Calculated properties

With DFT (r2SCAN), we obtain for LiAgPtF<sub>6</sub> in P-31c a mean Bader charge on lithium atoms of 0.92 e, a mean Bader charge on silver atoms of 0.89 e, a mean Bader charge on platinum atoms of 1.99 e and a mean Bader charge on fluorine atoms of -0.63 e. With DFT (r2SCAN), we obtain for YMg<sub>2</sub> in Fd-3m an avg. Im ε<sub>inter</sub> for λ from 800 to 2500 nm of 37. With DFT (r2SCAN), we obtain for Ba<sub>2</sub>PdPt<sub>3</sub>As<sub>4</sub> in P-4m2 an ε<sub>2</sub> at 3 eV excluding the intraband (Drude) term of 8.0 and an ε<sub>2</sub> at 5 eV excluding the intraband (Drude) term of 7.4. With hybrid DFT (HSE06), we obtain for BaMgMo<sub>2</sub>O<sub>8</sub> in P-3m1 a calculated band gap of 5.71 eV. With DFT (r2SCAN), we obtain for Ca<sub>4</sub>Au<sub>5</sub>Ga<sub>3</sub> in Cm an elastic stiffness constant C<sub>46</sub> of -4.2 GPa. Calculations on Y<sub>2</sub>Sc<sub>3</sub> in R-3m with DFT (r2SCAN) yield a net magnetization of 0.24 T and a spin polarization at E<sub>F</sub> of 39 %. Calculations on RhSnS<sub>3</sub> in P2<sub>1</sub>/m with r2SCAN+rVV10 yield an enthalpy of formation of -0.50 eV atom⁻¹. With DFT (r2SCAN), we obtain for Sc<sub>2</sub>AgZn<sub>6</sub> in P6/mmm a product of resistivity and electron mean free path along the least favourable axis of 19.5 ×10⁻¹⁶ Ω m². With r2SCAN+rVV10, we obtain for Bi<sub>4</sub>MnS<sub>7</sub> in C2/m a m<sub>e</sub>* (DOS) of 0.33 m_0, an effective density of states in the conduction band at 300 K of 4.8e+18 cm^-3, an energy separation to the next conduction band of the same spin of 0.42 eV, a hole eff. mass of 0.89 m_0, a density of states effective mass of holes of 0.86 m_0 and an effective density of states in the valence band at 300 K of 2e+19 cm^-3. With r2SCAN shifted to the HSE06 gap + spin-orbit coupling, we obtain for sodium tetrachlorobismuthate in C2/c a direct absorption edge (α = 1 μm⁻¹) of 3.74 eV, a calculated absorption onset energy minus bandgap of 0.02 eV, a direct absorption edge (α = 10 μm⁻¹) of 3.79 eV, an absorption coefficient at 589 nm from direct transitions of 0.00 per μm and an ideal PCE at 0.5 μm absorber thickness (direct transitions only) of 0.4 %. With DFT (r2SCAN), we obtain for Ag<sub>3</sub>Bi<sub>3</sub>GeS<sub>8</sub> in R-3m a ΔE<sub>hull</sub> of 74 meV/atom, a cohesive energy of the solid of 3.14 eV atom⁻¹, a theoretical density of 6.18 g/cm3 and a formation energy E<sub>f</sub> calculated with spin–orbit coupling (SOC) of -0.216 eV atom⁻¹. Calculations on Zn<sub>7</sub>Ga<sub>12</sub>Al in R-3 with DFT (r2SCAN) yield a bare plasma frequency ω<sub>pl</sub> of 6.04 eV, a √⟨v_F²⟩ of 8.44 ×10⁵ m/s, a product of electrical resistivity ρ and carrier mean free path λ of 12.2 ×10⁻¹⁶ Ω m², an ω<sub>p</sub>,min of 5.92 eV, a Drude plasma energy (maximum over directions) of 6.11 eV and a figure of merit ρλ along the optimal transport axis of 11.9 ×10⁻¹⁶ Ω m². Calculations on SrCaNBr in R3m with r2SCAN shifted to the HSE06 gap yield a long-wavelength limit of the optical refractive index n<sub>∞</sub> of 2.10, an ion-clamped dielectric constant of 4.41, a RI at 589 nm of 2.20, a double refraction at long wavelengths of 0.025, a birefringence Δn at 589 nm of 0.026 and an Abbe's number of 14. With DFT (r2SCAN), we obtain for LaTcSiN in P4/nmm an ε<sub>2</sub> at 0.5 eV excluding the intraband (Drude) term of 7.2, an ε<sub>2</sub> at 0.75 eV excluding the intraband (Drude) term of 14, an ε<sub>2</sub> at 1 eV excluding the intraband (Drude) term of 16, an ε<sub>2</sub> at 1.25 eV excluding the intraband (Drude) term of 11, an ε<sub>2</sub> at 1.5 eV excluding the intraband (Drude) term of 12 and an ε<sub>2</sub> at 2 eV excluding the intraband (Drude) term of 12. Calculations on TiPt<sub>6</sub>Cu<sub>5</sub> in Cmmm with DFT (r2SCAN) yield a 3d-projected electron count per Ti site in the occupied bands of 2.8, a Ti 3d-band center vs. E<sub>F</sub> (occupied states) of -3.16 eV, a 5d-projected electron count per Pt site in the occupied bands of 9.1, a Pt 5d-band center vs. E<sub>F</sub> (occupied states) of -3.41 eV, a 3d-projected electron count per Cu site in the occupied bands of 9.7 and a Cu 3d-band center vs. E<sub>F</sub> (occupied states) of -2.50 eV. Calculations on CsNpTeSe in R3m with r2SCAN+rVV10 shifted to the HSE06 gap yield a long-wavelength limit of the optical refractive index n<sub>∞</sub> of 2.44, an ion-clamped dielectric constant of 5.96, a RI at 589 nm of 2.83, a double refraction at long wavelengths of 0.275, a birefringence Δn at 589 nm of 0.714 and a direct absorption edge (α = 1 μm⁻¹) of 1.91 eV. With DFT (r2SCAN), we obtain for Sr<sub>8</sub>CaMg<sub>2</sub> in C2/m an enthalpy of formation of 0.02 eV atom⁻¹. Calculations on Al<sub>4</sub>SnS<sub>7</sub> in Pc with DFT (r2SCAN) yield a m<sub>h</sub> at 16° to [100] of 1.6 m_0, a hole effective mass along b of 2.2 m_0 and a m<sub>h</sub> at 16° to the (001) plane normal of 7.8 m_0. With GW (G0W0 from r2SCAN), we obtain for ordered BaTe<sub>0.25</sub>Se<sub>0.25</sub>S<sub>0.5</sub> in P2/m a calculated band gap of 3.27 eV. Calculations on SrZnGe in P63/mmc with DFT (r2SCAN) yield an enthalpy of formation of -0.61 eV atom⁻¹. With r2SCAN+U, we obtain for LaCrF<sub>6</sub> in R-3m a 2p-projected electron count per F site in the occupied bands of 5.6 and a band center ε_2p − E<sub>VBM</sub> of occupied F states of -3.76 eV. With DFT (r2SCAN), we obtain for YScIr<sub>4</sub> in F-43m a mean Bader charge on yttrium atoms of 1.74 e, a mean Bader charge on scandium atoms of 1.66 e and a mean Bader charge on iridium atoms of -0.85 e. With DFT (r2SCAN), we obtain for PtAlO<sub>2</sub> in R-3m an absorption cross section per particle volume (C<sub>abs</sub>/V) for a small sphere immersed in water, 400 to 700 nm of 22 μm²/μm³ and an absorption cross section per particle volume (C<sub>abs</sub>/V) for a small sphere immersed in water, 700 to 1350 nm of 6.1 μm²/μm³. With r2SCAN+rVV10, we obtain for C<sub>11</sub>H<sub>10</sub>Cl<sub>2</sub>N<sub>2</sub>O<sub>4</sub> in P-1 a 2p-projected electron count per C site in the occupied bands of 2.5, a band center ε_2p − E<sub>VBM</sub> of occupied C states of -5.52 eV, a 1s-projected electron count per H site in the occupied bands of 0.6, a band center ε_1s − E<sub>VBM</sub> of occupied H states of -6.29 eV, a 2p-projected electron count per O site in the occupied bands of 4.6 and a band center ε_2p − E<sub>VBM</sub> of occupied O states of -4.83 eV. Calculations on La3Ta2As2N4 in I4/mmm with DFT (r2SCAN) yield a 5d-projected electron count per La site in the occupied bands of 1.7, a La 5d-band center vs. E<sub>F</sub> (occupied states) of -3.40 eV, a 4f-projected electron count per La site in the occupied bands of 0.2, a La 4f-band center vs. E<sub>F</sub> (occupied states) of -2.35 eV, a 5d-projected electron count per Ta site in the occupied bands of 3.0 and a Ta 5d-band center vs. E<sub>F</sub> (occupied states) of -3.96 eV. With DFT (r2SCAN), we obtain for YNiRu2B in P4/mmm a 4d-projected electron count per Y site in the occupied bands of 2.1, an Y 4d-band center vs. E<sub>F</sub> (occupied states) of -2.28 eV, a 3d-projected electron count per Ni site in the occupied bands of 8.8, a Ni 3d-band center vs. E<sub>F</sub> (occupied states) of -2.02 eV, a 4d-projected electron count per Ru site in the occupied bands of 7.3 and a Ru 4d-band center vs. E<sub>F</sub> (occupied states) of -2.16 eV. Calculations on Co<sub>7</sub>Ge<sub>4</sub> in P-6m2 with DFT (r2SCAN) yield a product of resistivity and electron mean free path along the least favourable axis of 30.3 ×10⁻¹⁶ Ω m². Calculations on SrFeRuO6 in P312 with r2SCAN+U yield an ab-plane hole mass of 1.3 m_0 and an effective hole mass along the crystallographic c axis of 43 m_0. With DFT (r2SCAN), we obtain for LaMn<sub>6</sub>Al<sub>6</sub> in Imm2 a bare plasma frequency ω<sub>pl</sub> of 1.64 eV, a √⟨v_F²⟩ of 1.79 ×10⁵ m/s, a product of electrical resistivity ρ and carrier mean free path λ of 36.8 ×10⁻¹⁶ Ω m², an ω<sub>p</sub>,min of 1.59 eV, a Drude plasma energy (maximum over directions) of 1.70 eV and a figure of merit ρλ along the optimal transport axis of 33.7 ×10⁻¹⁶ Ω m². With DFT (r2SCAN), we obtain for Mg<sub>2</sub>NiRuAs<sub>2</sub> in Ibam an unscreened Drude plasma energy of 2.88 eV, a lowest principal unscreened plasma frequency of 2.78 eV, a position of the lowest plasmon resonance of 18.29 eV, a solar absorptance of an opaque sample of 54 %, a visible light transmittance of a 10 nm film of 42 % and a hyperbolic spectral bandwidth Δ(ħω) of 0.00 eV. With r2SCAN+rVV10, we obtain for ordered Cs<sub>0.625</sub>Rb<sub>0.375</sub>Cl in R-3m an average QTAIM atomic volume of Cs of 39.5 Å³, an average QTAIM atomic volume of Rb of 29.6 Å³ and an average QTAIM atomic volume of Cl of 39.8 Å³. Calculations on perovskite EuFeO<sub>3</sub> with r2SCAN+U shifted to the HSE06 gap yield a refractive index for 589 nm light polarised parallel to the a-axis of 2.73, a n (E ∥ b, λ = 589 nm) of 2.70 and a n (E ∥ c, λ = 589 nm) of 2.77.